Simulation summary

## amorphous Al2O3 film on bixbyite-phase In2O3(001), added Mg atom (bonded to 5 O at 2.10 to 2.22 Å and 1 H at 2.14 Å; 3.7 Å into the bixbyite In2O3 from the interface) at Mg on In's site with added H (charge 0; 3.8 Å into the bixbyite In2O3 from the interface) in a stack
PBEsol ΔSCF on HSE06 geometries results
remark: atoms' shifts narrowly missed their lab check; one small model of the interface
core-level Mg 2p binding energy (from the valence band maximum of bixbyite In2O3, calibrated to one measured line): 47.69 eV